HSE06 ΔSCF on r2SCAN+rVV10 geometries predicts that a surface O atom (bonded to H and Si, and to Ru of the adsorbate; level with the adsorbate-free surface's top heavy atom) beside the adsorbed product of the step O-Ru(C5H5)* + O3 → O-Ru(C5H5O3)* (earlier: RuCp2 binds at O-H and loses Cp as CpH) on hydroxylated α-cristobalite SiO2(101) (single silanols, 4.9 OH/nm²) (at a coverage of 0.61/nm²) (remark: its lab check passed, but had no case like this; the product may have lower forms) has a binding energy E_b of the oxygen 1s level with respect to the vacuum level of the surface without adsorbates (calibrated to one measured line) of 539.15 eV and an O 1s relative binding energy (substrate line set to zero) of 1.20 eV. r2SCAN ΔSCF on r2SCAN+rVV10 geometries gives a surface O atom (bonded to H and Hf, and to Zr of the adsorbate; 0.1 Å below the adsorbate-free surface's top heavy atom) beside the adsorbed product of the step O-H* + Zr(NMe2)4 → O-Zr(NMe2)3* + HNMe2 on hydroxylated monoclinic HfO2(-111), with 2.3 terminal OH, 2.3 bridging OH and 2.3 H2O per nm² (coverage 0.76 per nm²) (remark: its lab check passed, but had no case like this; the product may have lower forms) a binding energy E_b of the oxygen 1s level with respect to the vacuum level of the surface without adsorbates (calibrated to one measured line) of 536.52 eV, an O 1s relative binding energy (substrate line set to zero) of 1.78 eV, an O 1s core-level shift excluding final-state screening, relative to the same line of the substrate of 0.83 eV and a final-state contribution to the O 1s core-level shift relative to the substrate peak of 0.95 eV. r2SCAN ΔSCF on r2SCAN+rVV10 geometries predicts that an O atom (bonded to C, and to Al of the surface) of intact adsorbed acetylacetone (enol) on hydroxylated α-Al2O3(1-102) surface with 4.1 terminal and 4.1 bridging OH groups per nm² (at a coverage of 0.82/nm²) (remark: at best metastable, as a reacted form is lower) has a binding energy E_b of the oxygen 1s level with respect to the vacuum level of the surface without adsorbates (calibrated to one measured line) of 537.26 eV, an O 1s relative binding energy (substrate line set to zero) of 1.44 eV, an O 1s core-level shift excluding final-state screening, relative to the same line of the substrate of 1.43 eV and a final-state contribution to the O 1s core-level shift relative to the substrate peak of 0.01 eV. PBEsol ΔSCF on r2SCAN+rVV10 geometries gives an O atom (in CH4GaO; bonded to H and Ga, and to Zn of the surface) of the adsorbed product of the step O-GaMe2* + H2O → O-GaMe(OH)* + CH4 (earlier: GaMe3 binds at O-H and loses Me as CH4) on hydroxylated w-ZnO(0001) with a bridging OH coverage of 5.6 nm⁻² (at a coverage of 0.92/nm²) (remark: its lab check passed, but had no case like this; the slab has an unscreened polarization field; the slab's own field lowers the top's lines by roughly 0.2 eV against the substrate's; the product may have lower forms) a binding energy E_b of the oxygen 1s level with respect to the vacuum level of the surface without adsorbates (calibrated to one measured line) of 535.05 eV and an O 1s relative binding energy (substrate line set to zero) of 1.53 eV.